DFT results

Task: estimate the CCSD(T)//ωB97X-D3(BJ) result for the gas-phase dissociation GeMe2Et → GeMeEt + CH3 (remark: not checked against measurements).
Answer: D_0 2.06 eV

Q: What does PBE0-D3(BJ)//ωB97X-D3(BJ) give for bond scission in a free FeI₂(CO)₄ molecule to form FeI₂(CO)₃ and CO (remark: not checked against measurements; a ground state's spin is unsure)?
A: The D_0 is 1.14 eV.

Task: estimate the PBE0-D3(BJ)//ωB97X-D3(BJ) result for the gas-phase dissociation AlMe(OEt) → AlMe + OEt (remark: not checked against measurements; a structure keeps a stray imaginary mode).
Answer: D_0 3.29 eV

Task: estimate the r2SCAN-D4//ωB97X-D3(BJ) result for the gas-phase dissociation ZnEt2(thf) → ZnEt(thf) + C2H5 (thf: tetrahydrofuran) (remark: not checked against measurements).
Answer: D_0 2.65 eV